According to HSE06, GaO (Immm) (+4.5% biaxial strain in the (001) plane) has a calculated Eg (direct) of 2.432 eV.
At the PBEsol level, PInO3 (Cmc21) (remark: doubtful) shows an orientationally averaged effective hole mass (harmonic average) of 2.166 m0.